DFT-r2SCAN gives Ba2Al7Si [P-4m2] a net moment of 0.00 μB/atom. DFT-r2SCAN predicts that tetragonal SrCa₂Zn [#99] has a bulk modulus of 21 GPa. r2SCAN+rVV10 predicts that ZrSnTe [P4/nmm] has a shear modulus of 60 GPa and a Young's modulus of 148 GPa. DFT-r2SCAN gives interstitial C in tetragonal Hf₃Si [#86] a binding energy of one added C atom of 0.56 eV, a volume that one added C atom takes up of 3.5 Å³ and a change of the cell's net moment with one C atom added of 0.00 μB. DFT-r2SCAN predicts that monoclinic Ti₃Fe₅P₄ [#6] has a volume of 12.2 Å³/atom. r2SCAN+rVV10 gives tetragonal Cu₄ZrTe₄ [#121] a volume of 24.4 Å³/atom. DFT (LDA) predicts that a hexagonal Ti₅Sn₃(101̄1) slab [#193] has a work function of 4.24 eV. DFT-r2SCAN gives monoclinic ordered Mg₀.₅Cd₀.₅Te₀.₇₅Se₀.₂₅ [#5] a volume of 32.6 Å³/atom.